Computed values

With LDA, we obtain for VWS₄ (vanadium tungsten sulfide) (C2/m) a near-Fermi-level density of states (DOS, window half-width ≈ 0.4 eV) of 0.528 states/eV per atom.